Simulation summary

| Crystal | Symmetry | Functional | Energy of formation [eV per atom] |
|---|---|---|---|
| Zn2Se2·5H2O | C2 | r2SCAN+D4 | -0.97 |
| Br6CaPbRb2 | C2/m | r2SCAN+rVV10 | -1.83 |